Simulation summary

formula, space group, case, functional, remark, result
the reaction SiH2SiH2* → 2 SiH2* on Si/Ti-terminated C54-TiSi2(131) (axes a < b < c), -, -, RPBE//rev-vdW-DF2, not checked against measurements, "reaction energy relative to isolated adsorbed species, without coadsorbate interactions -0.90 eV"
amorphous gallium zinc oxide with an atomic Ga:Zn ratio of 1:2, -, "O atom (bonded to 2 Ga and 2 Zn at 1.89 to 2.45 Å), non-defective cell, melt-quench realization 1", LAK on r²SCAN geometries, such values missed their lab check; a learned potential made the glass, electric quadrupole coupling constant C_Q of the O-17 nucleus 4.10 MHz
"methylated amorphous SiO2 (a model of SiOCH), with 2.8 Si-CH3 and 1.4 OH per nm²", -, "reaction C2H3O2* + H2 → AcOH + H* at a full inhibitor layer of acetic acid (bound by AcOH + OH* → C2H3O2* + H2O; 0.7 per nm²), 1.45 nm² cell, gas at 10 Pa", transition-state theory on ωB97M-V//r²SCAN+rVV10, r2SCAN+rVV10 missed its lab check on layers' densities and losses; one patch of a glass that a learned potential made; the slab may have a lower form, "common logarithm of the net per-site reaction rate in s⁻¹ at 150 °C, competition from other reactions ignored -17.7; common logarithm of the net per-site reaction rate in s⁻¹ at 250 °C, competition from other reactions ignored -13.9; common logarithm of the net per-site reaction rate in s⁻¹ at 350 °C, competition from other reactions ignored -11.3; common logarithm of the net per-site reaction rate in s⁻¹ at 450 °C, competition from other reactions ignored -9.4"
single N-for-O substitution in amorphous-phase Ga2O3, -, "in place of an O atom that had three Ga neighbors at 1.85, 1.85 and 1.96 Å, Fermi level at the bottom of the conduction band, with 1/2 N2 and 1/2 O2 as references", r2SCAN, "a learned potential made the glass; not checked against measurements, and a related check on crystals missed; one site in one model", energy required to form the defect in charge state +1 6.35 eV; energy required to form the defect in charge state -1 4.06 eV
elementary step SiHOCH3* + * → CH3O* + SiH* on Si-terminated NbSi2(10-12), -, -, optB88-vdW//rev-vdW-DF2, the same calculation in rev-vdW-DF2 missed its lab check; the surface itself rearranges, transition-state energy relative to the adsorbed reactant 0.28 eV
CCHCHC(C)C/Ru(10-15) adsorption system, -, -, rev-vdW-DF2, -, "net atoms-in-molecules (AIM) charge of the adsorbate -1.63 e; adsorbate-induced work function change, one adsorbate per 1.35 nm² -0.17 eV; highest unscaled harmonic adsorbate frequency ω_max 3032 cm-1"
cubic hafnium mononitride, "Fm-3m, No. 225", "tensile axis ∥ [100], all other σij = 0", r2SCAN, not checked against measurements; approximate; only a few wavevectors were tested, "ideal strength (true stress, limited by phonon instability) 29.9 GPa; engineering strain at which the crystal first becomes unstable in tension 8.4 %"
amorphous SiO2 with one OH group to six Si (modelled as Si36O75H6), -, "one He atom, at one cell's bottleneck, in a ring of 9 Si and 9 O atoms, centred 2.05 Å from the nearest atom of the undisturbed glass, closest contact He to O 2.33 Å", PBE0-D3(BJ) on r²SCAN+rVV10 geometries, not checked against measurements; the glass is a bond-switching model, "gas permeation barrier, taken as the maximum insertion energy along the easiest path through the glass with respect to the free gas 0.28 eV; Ea for diffusion (highest transition state on the easiest route through the glass vs. the most stable site) 0.33 eV"